When the (0001) surface of hexagonal copper(II) sulphide (22.0 Å film) is calculated with PBEsol (remark: doubtful: it includes the strain energy of another functional's geometry), the surface energy is 0.64 J/m2.